Simulation summary

With r²SCAN ΔSCF, we obtain for the (Cu<sub>Ga</sub>–H<sub>i</sub>) defect complex in GaAs (charge -1, atom: Cu with 1 H at 1.72 Å and 3 As at 2.32 Å, part of the defect) (remark: such values missed their lab check, which had only other elements; one k-point can split like atoms by about 0.3 eV) a ΔE<sub>B</sub>(Cu 2p) relative to Cu_Ga (q = -2) of 0.64 eV, a Cu 2p initial-state CLS vs. Cu_Ga (q = -2) of 0.48 eV and a core-hole screening contribution to the Cu 2p binding-energy shift with respect to substitutional Cu_Ga with charge -2 of 0.16 eV.